{"formula": "reaction cyclo[CCCHCHCH]* → CHCHCHCC* on Mo/N-terminated β-Mo2N(001)", "xc": "optB88-vdW//rev-vdW-DF2", "remark": "not checked against measurements", "reaction energy (each species adsorbed separately) [eV]": 0.01}
{"formula": "amorphous SiO2 with 4.1 OH per nm²", "case": "reaction O-H* + HfI4 → O-HfI3* + HI at a full inhibitor layer of bis(dimethylamino)dimethylsilane (bound by SiMe2(NMe2)2 + H* → SiC4H12N* + C2H7N; 2.1 per nm²), less one molecule per cell,, 1.45 nm² cell", "xc": "r2SCAN+rVV10", "remark": "not checked against measurements; one patch of a glass that a learned potential made; the reference layer relaxed to a lower form; the separated products may be too high; the slab has a lower form", "reaction energy (from the separated reactants to the separated products) [eV]": -0.32}
{"formula": "reaction cyclo[C(CH3)CH2CHCHCHCH]* → PhMe* + H* on Mo(110)", "xc": "rev-vdW-DF2", "remark": "not checked against measurements", "reaction energy (each species adsorbed separately) [eV]": -0.92}
{"formula": "dissociation of adsorbed SiHCH2CHCH2 into adsorbed SiCH2CHCH2 and an adsorbed H atom on Si-terminated IrSi(011) (axes b < a < c)", "xc": "RPBE//rev-vdW-DF2", "remark": "not checked against measurements", "reaction energy (each species adsorbed separately) [eV]": -0.34}
{"formula": "CH4* formation via H* + Pt(CH3)* → CH4* + Pt* on silicon-terminated PtSi(011) (axis convention b < a < c)", "xc": "r2SCAN+rVV10//rev-vdW-DF2", "remark": "this method puts whole depositions too far uphill", "reaction energy (each species adsorbed separately) [eV]": 0.78}
{"formula": "reaction Ti(cyclo[CCHCHCHCH])(CH3)2(Cp)* → Ti(CH3)2(Cp)* + cyclo[CCHCHCHCH]* on N/Ti-terminated TiN(100)", "xc": "optB88-vdW//rev-vdW-DF2", "remark": "this method puts whole depositions too far uphill", "reaction energy (each species adsorbed separately) [eV]": 0.14}
{"formula": "elementary step Rh(CH3C(O)CHC(CH2)O)(CO)2* → Rh(CO)2* + CH3C(O)CHC(CH2)O* over the Rh(211) slab", "xc": "RPBE//rev-vdW-DF2", "remark": "this method puts whole depositions too far uphill", "reaction energy (each species adsorbed separately) [eV]": -0.37}
{"formula": "splitting of CCCHCHCCC* into co-products CCHCHCC* and C2* on the (0001) face of ruthenium", "xc": "RPBE//rev-vdW-DF2", "remark": "not checked against measurements", "reaction energy (each species adsorbed separately) [eV]": -0.09}
{"formula": "the reaction Ta(N(CH3)2)3(NH)* → Ta(HN(CH3)2)(N(CH3)2)2N* on N-terminated ε-TaN(10-11)", "xc": "r2SCAN+rVV10//rev-vdW-DF2", "remark": "this method puts whole depositions too far uphill", "reaction energy (each species adsorbed separately) [eV]": 0.49}
{"formula": "elementary step H2* → 2H* on Ir(111) with a F precoverage of 7.8 × 10¹⁴ atoms/cm²", "case": "surface cell area 1.03 nm²", "xc": "optB88-vdW//rev-vdW-DF2", "remark": "not checked against measurements; an adsorbed state may be short-lived", "reaction energy (each species adsorbed separately) [eV]": -0.21}
{"formula": "bare Co(0001)", "case": "reaction MoCl5 → MoCl4* + Cl* at a full inhibitor layer of 3-hexyne (bound by hexyne → C6H9* + ½ H2; 3.4 per nm²), less one molecule per cell,, 1.47 nm² cell", "xc": "rev-vdW-DF2//r2SCAN+rVV10", "remark": "not checked against measurements; its electronic state is in doubt", "reaction energy (from the separated reactants to the adsorbed products) [eV]": -2.36}
{"formula": "reaction hfac* → CF3CCHC(CF3)O* + O* on Al-terminated θ-CuAl2(001)", "case": "hfac: hexafluoroacetylacetonate", "xc": "RPBE//rev-vdW-DF2", "remark": "not checked against measurements; the surface itself rearranges", "reaction energy (each species adsorbed separately) [eV]": -1.35}
{"formula": "reaction Al(acac)Cl* → Al(acac)* + Cl* on Al-terminated RuAl(100)", "case": "acac: acetylacetonate", "xc": "optB88-vdW//rev-vdW-DF2", "remark": "this method puts whole depositions too far uphill", "reaction energy (each species adsorbed separately) [eV]": 0.52}
{"formula": "bare W(110)", "case": "reaction Mo(CO)6 → Mo(CO)5* + CO* at a full inhibitor layer of bis(dimethylamino)dimethylsilane (bound by SiMe2(NMe2)2 → SiC4H12N* + C2H6N*; 1.3 per nm²), 1.48 nm² cell", "xc": "r2SCAN+rVV10", "remark": "not checked against measurements; other bonds change too; the inhibitors move aside, over an unknown barrier", "reaction energy (from the separated reactants to the adsorbed products) [eV]": -2.70}
{"formula": "CH2OH* dissociation to HCHO* + H* at the (111) surface of copper", "xc": "RPBE//rev-vdW-DF2", "remark": "not checked against measurements", "reaction energy (each species adsorbed separately) [eV]": 0.07}
{"formula": "the reaction N(CH3)2* → CH3NCH2* + H* on Si-terminated tetragonal MoSi2(112)", "xc": "RPBE//rev-vdW-DF2", "remark": "not checked against measurements", "reaction energy (each species adsorbed separately) [eV]": 0.48}
{"formula": "hydroxylated m-ZrO2(-111) with 4.5 bridging OH groups per nm²", "case": "reaction O-H* + HfCl4 → O-HfCl3* + HCl (first ligand exchange), 1.33 nm² surface cell", "xc": "HSE06-D3(BJ)//r2SCAN+rVV10", "remark": "not checked against measurements", "reaction energy (from the separated reactants to the separated products) [eV]": -2.29, "reaction energy (from the separated reactants to the adsorbed products, before desorption) [eV]": -2.99, "desorption energy of the gaseous product [eV]": 0.70}
{"formula": "clean GaN (11-20) facet", "case": "reaction Ga(CH3)3(g) → Ga(CH3)2* + CH3* (dissociative adsorption; Ga(CH3)2 goes to the N atom and CH3 to the Ga atom) at two bonded surface atoms (bare Ga and bare N), 1.14 nm² surface cell", "xc": "rev-vdW-DF2//r2SCAN+rVV10", "remark": "not checked against measurements", "reaction energy (from the separated reactants to the product) [eV]": -1.80}
{"formula": "β-Si3N4(0001) with 6.0 NH2 and 6.0 NH per nm²", "case": "reaction N-H* + N-Si(SiCl3)Cl2* → (N)2Si(SiCl3)Cl* + HCl (later ligand exchange; following N-H* + Si2Cl6 → N-Si(SiCl3)Cl2* + HCl; the grafted Si is bonded to one NH of the surface; SiCl3 = trichlorosilyl), 1.50 nm² cell", "xc": "RPBE//r2SCAN+rVV10", "remark": "not checked against measurements", "reaction energy (to the separated products, at the best site found) [eV]": 1.05}
{"formula": "splitting of CH2NH2* into CH2* + NH2* on the mixed aluminum/nickel-terminated NiAl(110) surface", "xc": "optB88-vdW//rev-vdW-DF2", "remark": "not checked against measurements", "reaction energy (each species adsorbed separately) [eV]": 0.09}
{"formula": "reaction HI* + O* → OH* + I* on Al-terminated γ-TiAl(110)", "xc": "rev-vdW-DF2", "remark": "not checked against measurements", "reaction energy (each species adsorbed separately) [eV]": -0.37}
{"formula": "amorphous Al2O3 with 7.2 OH per nm²", "case": "reaction [C4H12NSi]* + Mo(CO)6 → [C4H12NSi]Mo(CO)5* + CO at a full inhibitor layer of bis(dimethylamino)dimethylsilane (bound by SiMe2(NMe2)2 + H* → SiC4H12N* + C2H7N; 1.8 per nm²), 1.11 nm² cell", "xc": "rev-vdW-DF2//r2SCAN+rVV10", "remark": "not checked against measurements; one patch of a glass that a learned potential made; the slab has a lower form", "reaction energy (from the separated reactants to the adsorbed products) [eV]": 0.50, "reaction energy (from the separated reactants to the separated products) [eV]": 0.67}
{"formula": "ligand detachment step on Al3Ta(110) with Al termination (Ta(CH3CH(CH2)CH3)F4* → TaF4* + CH3CH(CH2)CH3*)", "xc": "RPBE//rev-vdW-DF2", "remark": "this method puts whole depositions too far uphill", "reaction energy (each species adsorbed separately) [eV]": -0.37}
{"formula": "Si(111) with one H bonded to every outermost Si atom", "case": "etch step (*Si)GeH(OH)2 → *SiH + Ge(OH)2(g) (Ge(OH)2 leaving), 1.15 nm² surface cell", "xc": "rev-vdW-DF2//r2SCAN+rVV10", "remark": "not checked against measurements", "reaction energy (to the adsorbed products, before desorption) [eV]": 0.28}